## Si-I, (Si_i + Ge_Si) complex, charge +1, spin 1/2, about Cs symmetry, nucleus: Si with 4 Si at 2.35 to 2.37 Å, 4.47 Å from the atom with the most spin
DD-PBE0 on HSE06 geometries results
remark: this charge is never the stable one
local spin population from Voronoi analysis: 0.023 electrons